H-covered Si(001)-2×1, strained by −1.5% in its plane, reaction H* + H* → H2(g) (recombinative desorption; both atoms leave one Si atom) with both atoms from the first of two neighbouring top atoms that aren't dimerised (SiH-H and SiH-H), 2.29 nm² cell by RPBE//r2SCAN+rVV10 (remark: r2SCAN+rVV10 missed its lab check on barriers; a higher saddle may lie on the way) → activation energy Ea 1.83 eV, reverse activation energy from the adsorbed products 0.52 eV
low-cristobalite SiO2(101) with 4.9 single silanol groups per square nanometre, reaction O-Hf(NEtMe)3* + H2O + H2O → O-Hf(NEtMe)2(OH)* + HNEtMe + H2O (co-reactant's ligand exchange; following O-H* + Hf(NEtMe)4 → O-Hf(NEtMe)3* + HNEtMe; the grafted Hf is bonded to one O and one OH of the surface), lateral cell area of 1.63 nm² by r2SCAN+rVV10 (remark: this method missed its lab check on barriers) → Ea (relative to the adsorbed state) 0.35 eV, apparent barrier referenced to separated reactants -0.98 eV, reverse activation energy from the adsorbed products 0.61 eV, maximum uphill energy along the full pathway through desorption, from any state to any later one 1.19 eV